DFT results

* Sc₂V₄Ga₃N₃ (scandium vanadium gallium nitride) (space group C2/c): DFT (r2SCAN) DOS(EF) 0.44 per eV per atom
* Yb(NH₂)₂ (space group I4₁/amd): DFT (r2SCAN) DOS(EF) 0.40 per eV per atom
* La-Ni-Cu-Sn compound LaNiCuSn₂ (space group P4/nmm): DFT (r2SCAN) DOS(EF) 0.42 per eV per atom
* Sr₂Eu₂SnF₁₀ (strontium europium tin fluoride) (space group I4/mmm): DFT (r2SCAN) DOS(EF) 0.22 per eV per atom
* SrCu2Ge2 (space group I4/mmm): DFT (r2SCAN) DOS(EF) 0.31 per eV per atom
* Y₄AgS₂ (yttrium silver sulfide) (space group Cmcm): DFT (r2SCAN) DOS(EF) 0.47 per eV per atom
* Sc2ZrFeCu2Al3 (space group Amm2): DFT (r2SCAN) DOS(EF) 0.66 per eV per atom
* Ag-Zn-In compound Ag₈Zn₄In (space group C2/m): DFT (r2SCAN) DOS(EF) 0.24 per eV per atom
* Zr-Pd-Zn compound ZrPd₆Zn (space group P4/mmm): DFT (r2SCAN) DOS(EF) 0.52 per eV per atom
* Sr-Ir-Ga compound Sr₃Ir₄Ga₂ (space group C2/m): DFT (r2SCAN) DOS(EF) 0.40 per eV per atom
* Zr-Mn-Cu compound Zr₃Mn₂Cu (space group P4/mmm): DFT (r2SCAN) DOS(EF) 0.77 per eV per atom
* Sc-Hf-Ru compound Sc₄HfRu (space group P4/mmm): DFT (r2SCAN) DOS(EF) 0.91 per eV per atom
* B2 YIn (space group Pm-3m): DFT (r2SCAN) DOS(EF) 0.46 per eV per atom
* AgNb₄S₈ (silver niobium sulfide) (space group R3m): r²SCAN+rVV10 DOS(EF) 0.43 per eV per atom
* WMo2Al8 (space group C2/m): DFT (r2SCAN) DOS(EF) 0.048 per eV per atom
* La₆Sb₂PSe₃ (space group C2/m): r²SCAN+rVV10 DOS(EF) 0.39 per eV per atom
* MnTeO₄ (space group Cmmm): r²SCAN+U DOS(EF) 0.15 per eV per atom
* Sr₂CuZn₄Ge₃ (strontium copper zinc germanide) (space group P4̄m2): DFT (r2SCAN) DOS(EF) 0.27 per eV per atom
* Ni2IrGe (space group P4/mmm): DFT (r2SCAN) DOS(EF) 0.42 per eV per atom
* Sc-Ga compound Sc₃Ga (space group Immm): DFT (r2SCAN) DOS(EF) 0.86 per eV per atom
* ordered Mg₁.₅Zn₀.₅Ag (space group P4/mmm): DFT (r2SCAN) DOS(EF) 0.28 per eV per atom
* Cu₃SbSe₄ (space group Pmn2₁): DFT (r2SCAN) DOS(EF) 0.25 per eV per atom
* Co6Al19 (space group C2/m): DFT (r2SCAN) DOS(EF) 0.27 per eV per atom
* Pt-Tl compound Pt₃Tl₂ (space group P6₃/mmc): DFT (r2SCAN) DOS(EF) 0.10 per eV per atom